Crystal, Case, Theory, Remark, Result
"thermal ALD of NiAl on Al-terminated NiAl(100) from NiCp(NO), then Al(CH3)2Cl, then H2", "doses: 10 Pa for 2 s then 100 Pa for 10 s then 100 Pa for 10 s, with 5 s purges", a mean-field microkinetic model on r2SCAN+rVV10//rev-vdW-DF2 (worse than guessing on published processes), "this model missed its lab check; growth from the precursor alone may be false; the precursor already loosens a ligand as it lands; the model has no sink for the precursor's carbon, so any that stays limits growth; saturation is unsure, as dense layers rebuild the surface; no growth of NiAl, with solid C favoured; that may be false, as this functional puts deposition too far uphill; not yet steady", net growth per cycle (GPC) of Al at 200 °C 0.014 atoms/nm²; net growth per cycle (GPC) of Ni at 200 °C 0.00 atoms/nm²
thermal Ni2Al3 ALD on Al-terminated Ni2Al3(10-11) with the amidinate precursor Ni(Me-amd)2 followed in turn by the co-reactants AlI3 and H2, "doses: 10 Pa for 2 s then 100 Pa for 10 s then 100 Pa for 10 s, with 5 s purges, Me-amd: N,N'-dimethylacetamidinate", a mean-field microkinetic model on rev-vdW-DF2 (worse than guessing on published processes), "this model missed its lab check; growth from the precursor alone may be false; the precursor already loosens a ligand as it lands; the model has no sink for the precursor's carbon, so any that stays limits growth; saturation is unsure, as dense layers rebuild the surface; no growth of Ni2Al3, with solid C favoured; that may be false, as this functional puts deposition too far uphill", net growth per cycle (GPC) of Al at 200 °C 0.00 atoms/nm²; net growth per cycle (GPC) of Ni at 200 °C 0.12 atoms/nm²
"thermal ALD of CuAl on Al/Cu-terminated η2-CuAl(001) (axes b < c < a) from Cu(P(CH3)3)(acac), then AlCl3, then H2", "doses: 10 Pa for 2 s then 100 Pa for 10 s then 100 Pa for 10 s, with 5 s purges, acac: acetylacetonate", a mean-field microkinetic model on optB88-vdW//rev-vdW-DF2 (worse than guessing on published processes), "this model missed its lab check; growth from the precursor alone may be false; the model has no sink for the precursor's carbon, so any that stays limits growth; saturation is unsure, as dense layers rebuild the surface; no growth of CuAl; that may be false, as this functional puts deposition too far uphill", net growth per cycle (GPC) of Al at 400 °C 0.00 atoms/nm²; net growth per cycle (GPC) of Cu at 400 °C 0.00 atoms/nm²
"thermal ALD of RuAl on Al-terminated RuAl(100) from Ru(Me-amd)2(CO)2, then Al(C2H5)3", "doses: 10 Pa for 2 s then 100 Pa for 10 s, with 5 s purges, Me-amd: N,N'-dimethylacetamidinate", a mean-field microkinetic model on optB88-vdW//rev-vdW-DF2 (worse than guessing on published processes), "this model missed its lab check; depends on steps whose barriers are unknown; growth from the precursor alone may be false; the precursor already loosens a ligand as it lands; the model has no sink for the precursor's carbon, so any that stays limits growth; the cycles deposit an excess of the co-reactant's metal, with solid Al2O3 favoured; the co-reactant alone keeps depositing its own metal", net growth per cycle (GPC) of Al at 300 °C 46 atoms/nm²